Crystal  Case  Theory  Remark  Result
amorphous SiO2 with 4.1 OH per nm²  band of the twist of CH2 bonded to two C (one mode per cell) at the reacting site after the step O-H* + O-Si(nPr)Cl2* → (O)2Si(nPr)Cl* + HCl (earlier: Si(nPr)Cl3 binds at O-H and loses Cl as HCl), 1.5 nm² cell  rev-vdW-DF2  such values missed their lab check in r2SCAN+rVV10; one small patch, and a learned potential made the glass; the product may have lower forms  band position (harmonic approximation) 1299 cm⁻¹
m-HfO2  hydrogen–tungsten defect pair (H_i–W_Hf), charge 0, C1 symmetry, local vibrational mode: the 2nd highest of 3, a bend or wag of H across its bond to W  r²SCAN  -  harmonic wavenumber ν̃ 1259 cm⁻¹; harmonic wavenumber with deuterium substituted for the hydrogen atom of the defect 914 cm⁻¹
amorphous InGaZnO4 with 6.9 OH per nm²  loss peak (mostly the Si-H stretch of SiH2 bonded to N and O; the higher in wavenumber of 2 such) in the infrared difference spectrum (after less before, reacting groups only, field normal to the surface, 20 cm-1 line width) of the step O-SiH2(NHtBu)* + H2O → O-SiH2(OH)* + tBuNH2 (earlier: SiH2(NHtBu)2 binds at O-H and loses NHtBu as tBuNH2), 1.2 nm² cell  r2SCAN+rVV10  such values missed their lab check in r2SCAN+rVV10; one small patch, and a learned potential made the glass; the product may have lower forms  band position (harmonic approximation) 2243 cm⁻¹